HSE06 run on Ti4CdAu intermetallic (P4/mmm), superlattice with a 1 + 1 repeat finished: electronic density of states near the Fermi level (within about 0.4 eV) = 0.477 states/eV per atom
rSCAN run on Mo2VTiSe4Te4 (P3m1), superlattice with a 1 + 1 repeat finished: electronic density of states near the Fermi level (within about 0.4 eV) = 0.340 states/eV per atom, spin polarization near the Fermi level = 15.65 %, highest spin magnetic moment among all atomic sites = 1.304 μ_B
LDA run on AuCuS2F2 (P2/m), superlattice with a 1 + 1 repeat finished: electronic density of states near the Fermi level (within about 0.4 eV) = 0.482 states/eV per atom
r²SCAN run on Nb2IrPtSi2 (P21/c), 2 + 2 superlattice finished: electronic density of states near the Fermi level (within about 0.4 eV) = 0.432 states/eV per atom